Cl substituting for Si at the (113) twin boundary in C54 TiSi2, 2.79 solute atoms per nm², with a the shortest axis and c the longest
functional: PBEsol + Landauer transport
remark: the same calculation in r2SCAN missed its lab check on pure metals' clean boundaries; may not be converged
additional specific resistance due to the solute: 0.72 fΩ m²
specific resistance: 2.37 fΩ m²
electron reflection coefficient R (mean): 58.8 %
specific Landauer conductance (per unit area): 0.2474 ×10¹⁵ S/m²

rutile stannic oxide, tin vacancy (VSn), charge -2, spin 1, about Ci symmetry, nucleus: Sn with 6 O at 1.97 to 2.11 Å, 3.41 Å from the atom with the most spin, mean of 2 alike
functional: PBEsol on HSE06 geometries
remark: this charge is never the stable one; the isotropic part lacks core polarization
isotropic ¹¹⁹Sn hyperfine coupling constant A$_{iso}$: 32.3 MHz
axial hyperfine parameter b(¹¹⁹Sn) in A∥ = a + 2b: -0.52 MHz

single Cu adatom at a type-A step edge (square microfacet) of Ir(111)
functional: transition-state theory on RPBE with r2SCAN+rVV10's prefactor
remark: the same calculation in r2SCAN+rVV10 missed its lab check on barriers; only a scale, as the barrier is under 3 kT
per-path rate constant for interlayer hopping down the step at 250 °C: 1.2e+11 s⁻¹
per-path rate constant for interlayer hopping down the step at 400 °C: 2.3e+11 s⁻¹

gaseous YH3, name: yttrium trihydride
functional: binary-encounter-Bethe (BEB) theory on Hartree-Fock orbitals with an ωB97M-V threshold
remark: not checked against measurements; Hartree-Fock's electronic state may differ from DFT's
total electron-impact ionization cross section at 10 eV: 0.166 Å²
total electron-impact ionization cross section at 12 eV: 1.16 Å²
total electron-impact ionization cross section at 15 eV: 2.74 Å²
total electron-impact ionization cross section at 20 eV: 4.56 Å²
total electron-impact ionization cross section at 30 eV: 6.22 Å²
total electron-impact ionization cross section at 50 eV: 6.95 Å²

silicon-I, cobalt interstitial (Co$_{\mathrm{i}}$), energetically preferred configuration in each charge state
functional: r²SCAN
remark: the spin is unsure
algebraically smallest eigenvalue of P$_{ij}$, the elastic dipole tensor, in the 0 charge state (positive if the crystal expands): 3.3 eV
P$_2$ (q = 0), elastic dipole tensor eigenvalue with P$_1$ ≤ P$_2$ ≤ P$_3$ (positive for expansion): 3.3 eV
maximum eigenvalue of the elastic dipole tensor P$_{ij}$ for q = 0 (positive = expansive): 3.6 eV

tetragonal ZrO$_2$:Ce (P42/nmc, Ce at 6.25% of cations), ε$_{xx}$ = ε$_{yy}$ = -2% referred to the polar phase's (001) plane, this phase's own lowest-energy orientation, one SQS realization, Zr$_{30}$Ce$_2$O$_{64}$
functional: r²SCAN
remark: not checked against measurements
average high-frequency dielectric constant ε$_∞$: 5.23

4H-SiC (space group P63mc), Al on Si's site next to interstitial C, 4H polytype, charge 0, spin 1/2, on the quasi-cubic site of Si, about Cs symmetry, nucleus: Al with 5 C at 1.94 to 2.17 Å, part of the defect, 2.17 Å from the atom with the most spin
functional: DD-PBE0 on HSE06 geometries
quadrupole coupling constant C$_Q$(²⁷Al): 18.2 MHz
Voronoi atomic spin population ρ: 0.000 electrons

a-SiO$_2$ (4.1 Si-CH$_3$/nm²), surface O atom (bonded to 2 Si, and to Al of the adsorbate; 1.5 Å below the adsorbate-free surface's top heavy atom) beside intact adsorbed AlCl3, surface coverage 0.69 nm⁻²
functional: r2SCAN on r2SCAN+rVV10 geometries
remark: one small patch, and a learned potential made the glass
Bader charge on O in the ground state: -1.66 e
atoms-in-molecules (AIM) charge on O with the core vacancy present and its charge counted: -0.96 e

4H-SiC (P63mc) with Sn on 2.78% of the Si sites (1.3×10²¹ cm⁻³), periodic array of neutral dopants, site beside 4 C (hexagonal), at the undoped r2SCAN lattice, site symmetry 3m, no spin-orbit coupling
functional: TASK on r2SCAN geometries
remark: the same calculation in HSE06 missed its lab check; another form is close in energy, and other methods may prefer it
theoretical doping-induced change in the separation of the host-like conduction and valence band edges: -0.014 eV

gas-phase dissociation MeCHO → CH2CHO + H, parent molecule: acetaldehyde
functional: PBE0-D3(BJ)//ωB97X-D3(BJ)
remark: not checked against measurements
bond dissociation energy (BDE) at 0 K: 3.89 eV

BaZrO$_3$ with the perovskite structure, (110) film at -2% biaxial strain, space group Imma, pseudocubic axes a ≤ b
functional: PBEsol
remark: the same calculation in r2SCAN+rVV10 missed its lab check; r2SCAN+rVV10 missed a lab check of how strain shifts anatase's soft mode
soft phonon frequency for polarization along a: 125 cm-1
b-axis soft-mode frequency: 125 cm-1
ω$_{soft}$ (E ∥ c): 125 cm-1
soft-mode fraction of the ionic dielectric constant along a: 0.31
b-axis soft-mode contribution normalized to the b-axis ionic dielectric constant: 0.31
soft-mode fraction of the ionic dielectric tensor component ε$_{ion}$,cc: 0.40

amorphous InGaZnO$_4$ (a-InGaZnO$_4$), O atom (neighbours Zn at 2.09 Å (which has 3 O), In at 2.10 Å (6 O), In at 2.25 Å (5 O), In at 2.33 Å (6 O); 2.57 Å from the defect) at an O vacancy (charge 0; the missing O was bonded to 1 In, 1 Ga and 2 Zn; nearest metals Zn at 1.5 Å, Ga at 2.0 Å, Zn at 2.3 Å, In at 2.9 Å and Ga at 3.3 Å), broadening = 1 eV, energy calibrated to expt. ZnO peak
functional: r2SCAN with half a core hole
remark: such values missed their lab check; a learned potential made the glass
photon energy at which the O K-edge absorption cross section first reaches 0.25 Mb: 531.18 eV
absorption-weighted mean photon energy ⟨E⟩ at the O K edge from 528 to 548 eV: 538.06 eV
X-ray absorption peak energy E$_p$ (O K edge, 1st of 3 peaks): 532.9 eV
E$_{peak}$ (O K-edge XAS, 2nd of 3 peaks): 535.2 eV
photon energy at the 3rd of 3 O K-edge absorption maxima: 539.3 eV